Simulation summary

When an O atom (bonded to 3 In at 2.11 to 2.13 Å) in a-InGaZnO4 (cooling rate 270 K/ps) (quenched, defect-free, sample ID 5) is calculated with r²SCAN with semicore states (remark: such values missed their lab check; a learned potential made the glass), the electric quadrupole coupling constant C_Q of the O-17 nucleus is 5.69 MHz.